Calculated properties

## melt-quenched amorphous Hf0.6Si0.21Ti0.1Ba0.09O1.91
r2SCAN results
remark: a learned potential made the glass
static k value: 13.7

## amorphous Ga66In34 oxide
r2SCAN results
remark: a learned potential made the glass
static k value: 13.3

## a-Fe0.46Ni0.39B0.15
r2SCAN results
remark: a learned potential made the glass
dens.: 7.907 g/cm^3
mean coordination number (MCN): 12.2
mean bond length: 2.460 angstrom
per-atom formation energy: -0.00240 eV/atom

## melt-quenched amorphous aluminum yttrium zirconium oxynitride (Al0.57Y0.33Zr0.1O0.775N0.517)
r2SCAN results
remark: a learned potential made the glass
static k value: 14.6

## melt-quenched amorphous InSnZnOx (In:Sn:Zn = 40:37:23)
r2SCAN+rVV10 results
remark: a learned potential made the glass
dens.: 6.638 g/cm^3
elastic modulus (E): 117 GPa
cation coordination number (mean): 5.57
mean bond length: 2.102 angstrom
per-atom formation energy: -1.75 eV/atom

## melt-quenched amorphous silicon magnesium oxynitride (Si0.9Mg0.1O1.222N0.452)
HSE06 results
remark: a learned potential made the glass
calculated E_g including tail states: 4.69 eV

## amorphous Ge5S76Se19
r2SCAN+rVV10 results
remark: a learned potential made the glass
dens.: 2.526 g/cm^3
elastic modulus (E): 9.32 GPa
mean coordination number (MCN): 2.10
mean bond length: 2.150 angstrom
per-atom formation energy: 0.0479 eV/atom

## melt-quenched amorphous In0.71Mg0.29O1.35
r2SCAN with HSE06's shift results
remark: a learned potential made the glass
n(633 nm): 2.045

## melt-quenched amorphous InGaSnOx (In:Ga:Sn = 51:31:18)
r2SCAN+rVV10 results
remark: a learned potential made the glass
dens.: 6.372 g/cm^3
elastic modulus (E): 113 GPa
cation coordination number (mean): 5.36
mean bond length: 2.068 angstrom
per-atom formation energy: -1.84 eV/atom

## melt-quenched amorphous Zn0.65Zr0.25In0.1O1.3
r2SCAN results
remark: a learned potential made the glass
static k value: 16.7

## amorphous As36Sb28S19Se17
r2SCAN with HSE06's shift results
remark: a learned potential made the glass
n(1550 nm): 3.553

## amorphous Si$_{0.738}$C$_{0.263}$:H (20 at.% H, mass density 2.322 g cm⁻³)
r2SCAN results
remark: a learned potential made the glass
static k value: 12.1

## melt-quenched amorphous Si0.58Zn0.33Sr0.09O1.58
r2SCAN results
remark: a learned potential made the glass
static k value: 7.17

## melt-quenched amorphous Si-N (21 at.% N, balance Si, 2.382 g/cm3)
r2SCAN+rVV10 results
remark: a learned potential made the glass
elastic modulus (E): 130 GPa
mean coordination number (MCN): 3.74
mean bond length: 2.170 angstrom
per-atom formation energy: -0.145 eV/atom
scalar pressure: -2.6 GPa

## melt-quenched amorphous hafnium yttrium oxynitride (Hf0.61Y0.39O1.268N0.358)
r2SCAN results
remark: a learned potential made the glass
static k value: 21.4

## amorphous Sn67Zn26W7 oxide
r2SCAN with HSE06's shift results
remark: a learned potential made the glass
calculated Tauc gap: 2.62 eV
n(633 nm): 2.066